Computed values

single aluminum atom on the (111) face of copper; r²SCAN+rVV10 (remark: this method missed its lab check on metal adatoms); adsorption energy from the free atom (negative if bound): -3.330 eV
individual Mo adatom on Ru(0001) at +3% (tensile) in-plane biaxial strain; r²SCAN+rVV10 (remark: this method missed its lab check on metal adatoms); adsorption energy from the free atom (negative if bound): -5.286 eV